Simulation summary

MACE-MPA-0 (machine-learned potential) gives Bi4 Ga1 In3 [R-3m, rhombohedral] a cell volume per atom of 30.1 Å³/atom.

PBEsol predicts that C6 V1 Zr5 [C2/m, monoclinic] has a cell volume per atom of 12.0 Å³/atom.